DFT results

Calculations on tetragonal Al8LaMn4 (#139) with r2SCAN yield a mass density of 4.53 g/cm3, an E_hull (compound itself excluded from the hull) of 17 meV atom⁻¹, a cohesive energy of 3.85 eV/atom and an electronic DOS g(EF) of 0.35 per eV per atom.

With r2SCAN, we obtain for monoclinic Cd6O10Pr2 (#14) a mass density of 6.70 g/cm3 and an E_hull (compound itself excluded from the hull) of 69 meV atom⁻¹.

With r²SCAN+rVV10, we obtain for HfRuTaO7 (P21/c) a mass density of 8.16 g/cm3, an E_hull (compound itself excluded from the hull) of 68 meV atom⁻¹ and a cohesive energy of 6.73 eV/atom.

Calculations on orthorhombic BiGa (#58) with r²SCAN+rVV10 yield a mass density of 7.58 g/cm3, an E_hull (compound itself excluded from the hull) of 66 meV atom⁻¹, a cohesive energy of 2.72 eV/atom and an electronic DOS g(EF) of 0.05 per eV per atom.

With r2SCAN, we obtain for tetragonal AlCoIr2 (#123) a mass density of 14.79 g/cm3, an E_hull (compound itself excluded from the hull) of 82 meV atom⁻¹, a cohesive energy of 6.06 eV/atom and an electronic DOS g(EF) of 0.51 per eV per atom.

With r2SCAN, we obtain for hexagonal AsBMn6Nb6Si4 (#189) a mass density of 7.12 g/cm3, an E_hull (compound itself excluded from the hull) of 17 meV atom⁻¹, a cohesive energy of 5.33 eV/atom and an electronic DOS g(EF) of 0.53 per eV per atom.

With r2SCAN, we obtain for orthorhombic MnRu (#51) (NSP calculation) a mass density of 10.77 g/cm3, a cohesive energy of 4.51 eV/atom and an electronic DOS g(EF) of 0.972 per eV per atom.

Calculations on monoclinic Ga2HfO3 (#14) with r2SCAN yield a mass density of 7.37 g/cm3, an E_hull (compound itself excluded from the hull) of 42 meV atom⁻¹, a cohesive energy of 5.88 eV/atom and an electronic DOS g(EF) of 0.05 per eV per atom.

With r²SCAN+rVV10, we obtain for Ta2Bi2O (P-1) a mass density of 11.53 g/cm3, an E_hull (compound itself excluded from the hull) of 79 meV atom⁻¹, a cohesive energy of 5.74 eV/atom and an electronic DOS g(EF) of 0.34 per eV per atom.

With r2SCAN, we obtain for Ba2AgAu6 (C2) a mass density of 11.76 g/cm3 and an electronic DOS g(EF) of 0.29 per eV per atom.

With r2SCAN, we obtain for hexagonal CaGe8 (#186) a mass density of 4.96 g/cm3, a cohesive energy of 3.84 eV/atom and an electronic DOS g(EF) of 0.025 per eV per atom.

Calculations on GaNb3N6 (P-3m1) with r2SCAN yield a mass density of 6.04 g/cm3, an E_hull (compound itself excluded from the hull) of 141 meV atom⁻¹ and a cohesive energy of 5.94 eV/atom.